DFT results

Au$_{2}$AgPd$_{7}$Sn$_{2}$ (Cm, no. 8); DFT-HSE06 (remark: doubtful); enthalpy of mixing ΔH$_{mix}$ from the Amm2 end members AuAg$_{4}$Sn and AuPd$_{4}$Sn -21.25 meV per atom
BaSr$_{2}$CrF$_{8}$ (P$\bar{1}$, no. 2), neutral Sr vacancy (VSr), pure-element reservoirs, 36-atom supercell; DFT-r2SCAN; defect formation enthalpy ΔH$_{f}$ 5.01 eV
BaPt$_{2}$Sb$_{2}$ (C2/m, no. 12), (110)-oriented surface, thickness t = 4.8 Å; HSE03; E$_{vac}$ − E$_{F}$ 3.23 eV
Co$_{4}$Fe$_{4}$PdPt$_{3}$Ni$_{4}$ (C2/m, no. 12); EAM (force field); Voigt–Reuss–Hill shear modulus 55.04 GPa; Young's modulus E in the Hill approximation 149.9 GPa; maximum zone-centre phonon frequency ω$_{max}$ of the modelled cell 283.5 1/cm; enthalpy of mixing ΔH$_{mix}$ from the P2/m end members CoFePdNi and CoFePtNi 6.853 meV per atom; ν$_{VRH}$ 0.362; v$_{L}$ (polycrystal) 4.580 km s⁻¹
Ca$_{2}$TiPt$_{3}$Si$_{4}$ (P$\bar{4}$m2, no. 115), neutral Si vacancy (VSi) (site 1 of 3), pure-element reservoirs, 40-atom supercell; DFT-PBEsol; defect formation enthalpy ΔH$_{f}$ 1.55 eV
BaSrNCl (R3m, no. 160), neutral Ba vacancy (VBa), simulation box of 28 atoms; DFT-HSE06; theoretical largest eigenvalue gap in the neighborhood of the Fermi level 1.384 eV; theoretical HOMO-LUMO gap 0.793 eV; net μ$_{spin}$ per cell 2 Bohr magnetons; highest spin magnetic moment among all atomic sites 0.625 Bohr magnetons
Ca$_{2}$Ir$_{2}$GaAl (C2/c, no. 15), substitutional Ag impurity at the Ir site (AgIr), 1-in-8 replacement; DFT-PBEsol; electronic density of states near the Fermi level (within about 0.4 eV) 0.452 states/eV per atom
Ba3Pd2Ge4 (C2/m); HSE12s; theoretical bandgap energy 0.00 eV
CdZn2SeTe2 (C222), neutral Se-on-Te antisite, 24-atom cell; DFT-PBEsol; electronic density of states near the Fermi level (within about 0.4 eV) 0.051 states/eV per atom
1T-hafnium diselenide, atomically thin sheet, 1-layer slab; LDA+SOC; CBM depth below vacuum 5.23 eV
CdHg2Se3 (Cc), (010) surface, 13.0 Å film; DFT (LDA) (remark: doubtful: it includes the strain energy of another functional's geometry); surface energy 0.43 J m⁻²
ordered W$_{0.1}$Mo$_{0.9}$ (P4/mmm, no. 123); WC (remark: doubtful: it includes the strain energy of another functional's geometry); formation energy 0.00 eV atom⁻¹